Simulation summary

| Compound | Symmetry | Method | Result |
|---|---|---|---|
| NaScAs2O7 | C2 | r²SCAN | Sc quadrupolar coupling constant CQ (absolute value) 5.19 MHz; position of the highest-frequency peak in the scandium NQR spectrum 1.08 MHz; electric field gradient Vzz at As 12.9 ×10²¹ V/m²; As-site field-gradient asymmetry parameter 0.15; As quadrupolar coupling constant CQ (absolute value) 96.8 MHz; position of the highest-frequency peak in the arsenic NQR spectrum 48.6 MHz |
| C₆H₄N₂S₂ | P2₁/c | r2SCAN+rVV10 | second-order elastic constant C11 42.9 GPa; second-order elastic constant C12 11.7 GPa; second-order elastic constant C13 9.8 GPa; second-order elastic constant C22 18.9 GPa; second-order elastic constant C23 4.9 GPa; second-order elastic constant C33 27.9 GPa |
| C₈H₂₀CdI₄N₂ | P2/c | r2SCAN+rVV10 | electric field gradient Vzz at N -0.56 ×10²¹ V/m²; N-site field-gradient asymmetry parameter 0.73; N quadrupolar coupling constant CQ (absolute value) 0.277 MHz; position of the highest-frequency peak in the nitrogen NQR spectrum 0.258 MHz; electric field gradient Vzz at Cd 3.21 ×10²¹ V/m²; Cd-site field-gradient asymmetry parameter 0.33 |
| La2CuAu3 | Pmm2 | r²SCAN | hyperbolic spectral bandwidth Δ(ħω) 0.00 eV; interband ε2 averaged over 800–2500 nm 38 |
| FeRu₄ZnGa₂ | P4/mmm | r²SCAN | avg. Bader vol. (Fe) 10.0 Å3; avg. Bader vol. (Ru) 16.0 Å3; avg. Bader vol. (Zn) 10.3 Å3; avg. Bader vol. (Ga) 11.0 Å3 |
| Na₅Ca₂Al(PO₄)₄ | Cc | r2SCAN shifted to the HSE06 gap | direct optical absorption onset E_onset at 1 μm⁻¹ 7.69 eV; calculated absorption edge offset above Eg 1.07 eV; direct optical absorption onset E_onset at 10 μm⁻¹ 8.46 eV; linear absorption coefficient (direct transitions, 589 nm) 0.00 per μm; ideal solar cell efficiency for a 0.5 μm thick absorber with direct absorption only 0.0 % |
| (H₃O)VF₆ | P1̄ | HSE06 | calculated electronic band gap 5.03 eV |
| Cm₂Br₅ | P2₁/m | r2SCAN+rVV10 | electron effective mass parallel to the layers 17 mₑ; density-of-states mass of conduction electrons 13 mₑ; NC (300 K) 1.2e+21 cm⁻³; energy separation to the next conduction band of the same spin 0.00 eV; hole effective mass mh* 2.3 mₑ; in-plane hole effective mass m*h,∥ 2.2 mₑ |
| CeTiO3Br | C2/m | r2SCAN+U shifted to the HSE06 gap | calculated absorption edge offset above Eg 0.05 eV; direct optical absorption onset E_onset at 10 μm⁻¹ 5.59 eV; linear absorption coefficient (direct transitions, 589 nm) 0.00 per μm; ideal solar cell efficiency for a 0.5 μm thick absorber with direct absorption only 6.7 % |
| CsNaTiSe₃ | Cmcm | r2SCAN+rVV10 | average volume per atom 29.8 Å³/atom |
| Hf₄IrAs | P4/mcc | r²SCAN | avg. Bader vol. (Hf) 17.6 Å3; avg. Bader vol. (Ir) 24.2 Å3; avg. Bader vol. (As) 22.2 Å3 |
| MgNiPuO6 | C2/c | r2SCAN+U shifted to the HSE06 gap | n (λ = 589 nm, E at 13° to c) 2.37; RI at 589 nm (vibration direction 15° from a) 2.71; RI at 589 nm (along b) 2.87 |